First-principles data

HSE06 ΔSCF on r2SCAN+rVV10 geometries predicts that an N atom (in C2H7NSi; bonded to 2 C and Si) of the adsorbed product of the step N-H* + N-SiH(NMe2)2* → (N)2SiH(NMe2)* + HNMe2 (earlier: SiH(NMe2)3 binds at N-H and loses NMe2 as HNMe2) on (0001) face of beta-Si3N4 bearing 6.0 NH2 and 6.0 NH species per square nanometre (coverage = 0.67/nm2) (remark: its lab check passed, but had no case like this; the product may have lower forms) has a N 1s BE (vs. E_vac of the adsorbate-free surface, one-point calibration to experiment) of 402.41 eV and an EB(N 1s) − EB(substrate N 1s) of 1.97 eV. LAK gives LaPd3S4 (space group Pm-3n) (r2SCAN structure) a specific Sharvin conductance, (001) plane of 0.229 ×10¹⁵ S/m², a specific Sharvin conductance, (110) plane of 0.255 ×10¹⁵ S/m² and a specific Sharvin conductance, (111) plane of 0.269 ×10¹⁵ S/m². r2SCAN ΔSCF on r2SCAN+rVV10 geometries gives a surface Co atom (bonded to H and 9 Co, and to S of the adsorbate; 0.2 Å above the adsorbate-free surface's top heavy atom) beside reacted MeSH (split into CH3S (on Co) and H (on Co)) on bare Co(0001) slab (coverage = 1.19/nm2) (remark: its lab check passed, but had no case like this; other products may be lower; about the mean of a spin-split line) an EB(Co 2p3/2) − EB(substrate Co 2p3/2) of -0.10 eV, an initial-state component of the Co 2p3/2 binding energy shift with respect to the substrate line of -0.13 eV and a Co 2p3/2 core-level shift from the substrate line (final-state part only) of 0.03 eV. HSE06 on r2SCAN geometries predicts that an O atom (bonded to 2 Ga and 2 Zn; 3.33 Å from the defect) at interstitial H (charge +1; as a hydroxyl; nearest metals Ga at 2.4 Å, Zn at 2.7 Å, Zn at 2.9 Å, Zn at 2.9 Å and Ga at 3.1 Å) in amorphous InGaZnO4 of low density (5.24 g/cm³) (remark: such values missed their lab check; a learned potential made the glass) has an electric quadrupole coupling constant C_Q of the O-17 nucleus of 4.47 MHz. rev-vdW-DF2 predicts that MoF6 adsorbed on Si-terminated tetragonal MoSi2(112) precovered with 16.9 Si per nm² (1.24 nm² cell) (remark: the layer rearranges into a lower form than its reference; the layer has a lower arrangement that the search missed) has a net QTAIM charge on the adsorbate of -1.53 e, a change in work function due to adsorption of 1.00 eV and a highest harmonic vibrational frequency of the adsorbate of 690 cm-1. r²SCAN gives (Mg, Nb)-codoped w-GaN with Mg on 25% and Nb on 12.5% of cation sites (single-domain, fully relaxed Ga30Mg12Nb6N48 supercell, one special quasi-random structure) (remark: the same calculation in r2SCAN+rVV10 missed its lab check) a piezoelectric coefficient d33 of 6.5 pm/V, a piezoelectric coefficient d31 of -2.6 pm/V, a piezoelectric coefficient d15 of -2.9 pm/V and a d33,f piezo coefficient of a clamped thin film (c-axis direction) of 4.58 pm/V. rev-vdW-DF2 predicts that the band of the symmetric Ge-H stretch of GeH3 bonded to Si (one mode per cell) at the reacting site after the step GeH4(g) → GeH3* + H* (at the two atoms of one dimer (bare Si and bare Si)) on clean Si0.5Ge0.5(001)-2×1 (supercell cross-section 2.5 nm²) (remark: the product may have lower forms) has a band position (harmonic approximation) of 2028 cm-1. a collision-limit estimate on ωB97M(2)//PBE0-D3(BJ) predicts that the gas-phase reaction Ru(Me-amd)2(CO)2 → Ru(Me-amd)2(CO) + CO (Me-amd: N,N'-dimethylacetamidinato) (remark: not checked against measurements) has an upper bound on log10(k∞/s⁻¹) at 200 °C of -1.4, an upper bound on log10(k∞/s⁻¹) at 300 °C of 2.1 and an upper bound on log10(k∞/s⁻¹) at 400 °C of 4.5. RPBE on rev-vdW-DF2 geometries gives one Ni atom on free-standing monolayer 1H-TaS2 with one S vacancy in the upper face (remark: not checked against measurements) a ΔE‡ for downward passage through the sheet, relative to the landing site on the upper face of 2.03 eV, an activation energy for passing through the sheet from below, starting from the landing site of 2.22 eV and an Eb for penetration through the sheet, from the most stable site of 2.22 eV. HSE06 on r2SCAN geometries gives an O atom (bonded to 2 Ga and 1 Zn; 3.19 Å from the defect) at an O vacancy (charge 0; the missing O was bonded to 1 In, 1 Ga and 2 Zn; nearest metals Zn at 1.6 Å, Zn at 1.7 Å, In at 2.1 Å, Ga at 2.9 Å and Ga at 3.7 Å) in a-In–Ga–Zn–O with cation ratio In:Ga:Zn = 1:1:2 (remark: such values missed their lab check; a learned potential made the glass; includes a lasting rearrangement of the glass) an electric quadrupole coupling constant C_Q of the O-17 nucleus of 6.04 MHz. r2SCAN+rVV10 gives one Hf atom on free-standing monolayer 1H-MoS2 with one S vacancy in the upper face (where it lands from above) (remark: this method missed its lab check) a z coordinate relative to the sheet's mid-plane of 1.97 angstrom. optB88-vdW//r2SCAN+rVV10 predicts that the reaction N-H* + SiH4 → N-SiH3* + H2 on a-Si2N2O surface with 1.7 NH2 nm⁻², 3.4 OH nm⁻² and 3.4 NH nm⁻² (simulation cell cross-section 1.18 nm²) (remark: not checked against measurements; its edge-sharing tetrahedra may be unusually reactive; one patch of a glass that a learned potential made; the slab has a lower form) has a ΔE, separated reactants → adsorbed products of -0.56 eV, a reaction energy to the fully separated products, referenced to the separated reactants of -0.50 eV and a ΔE_des (gaseous product) of 0.06 eV. r2SCAN-D4//ωB97X-D3(BJ) predicts that the gas-phase ion-pair dissociation e⁻ + IrOCl → IrCl⁺ + O⁻ + e⁻ (remark: not checked against measurements) has a 0 K thermochemical limit for the reaction of 13.10 eV. transition-state theory on HSE06-D3(BJ)//r2SCAN+rVV10 predicts that the reaction [C4H9S]* + MoCl5 → Cl* + [C4H9S]MoCl4 at a full inhibitor layer of butanethiol (bound by BuSH + OH* → C4H9S* + H2O; 5.7 per nm²), less one molecule per cell, on wurtzite CoO(0001) with 5.7 bridging OH per nm² (a model of cobalt's native oxide) (1.40 nm² cell, gas at 10 Pa) (remark: not checked against measurements; in the adsorbed product the ligand only bridges to the surface; other bonds change too; with estimated vibrations) has an Arrhenius activation energy for product desorption into the gas phase at 400 °C of 0.88 eV and a common logarithm of k_des in s⁻¹ for the volatile product at 400 °C of 12.6. RPBE//PBE0-D3(BJ) gives the gas-phase reaction HiPr-amd → CH3CH(CH3)NC(CH3)NC(CH3)CH3 + H2 (HiPr-amd: N,N'-diisopropylacetamidine) (remark: not checked against measurements) an enthalpy of reaction at 298 K of 72.1 kJ/mol. ωB97X-D3(BJ) predicts that the gas-phase reaction HfCp2Cl2 + Si(OH)(NH2)3 → Hf(OSi(NH2)3)Cp2Cl + HCl (second reactant: a molecular model of a silanol on nitride; surface modeled: silicon nitride) has a Hf-O distance (new bond, first product) of 1.95 angstrom, a Hf–O Mayer bond order in the first product (new bond) of 1.01, a q_Hirshfeld(Hf) in product 1 of 0.59 e, a r_H–Cl (new bond in product 2) of 1.28 angstrom and a H–Cl Mayer bond order in the second product (new bond) of 0.99.